Calculated properties

LDA run on Cu₂PbPAs (space group P4mm) finished: DOS within ~0.2 eV of EF = 0.325 states/eV per atom
LDA run on WHfSTe3 (space group P3m1) finished: DOS within ~0.2 eV of EF = 0.373 states/eV per atom
RPBE run on Pt₂Ni₂SiGe₃ (space group Pm), +1% uniaxial strain along [001] finished: DOS within ~0.2 eV of EF = 0.368 states/eV per atom
LDA run on TaNbV₃Mn (space group R3m) finished: DOS within ~0.2 eV of EF = 0.513 states/eV per atom
AM05+U run on TiBiSc₂O₆ (space group R32), at 4 GPa (remark: doubtful) finished: DOS within ~0.2 eV of EF = 0.230 states/eV per atom, spin polarization P close to the Fermi level = 37.84 %
GGA-PBEsol run on Ta5NbC3 (space group Cm), -3% biaxial strain in the (100) plane, other dimensions held finished: DOS within ~0.2 eV of EF = 0.271 states/eV per atom, strain energy per atom = 53.81 meV/atom, average in-plane stress (σxx + σyy)/2 (tensile > 0) = -22.63 GPa
GGA-PBE run on γ-Nb₄N₃ (space group I4/mmm) finished: DOS within ~0.2 eV of EF = 0.406 states/eV per atom
LDA run on nickel monosilicide (space group P6₃/mmc) finished: DOS within ~0.2 eV of EF = 0.505 states/eV per atom, mean magnitude of the group velocity on the Fermi surface = 6.811 10⁵ m/s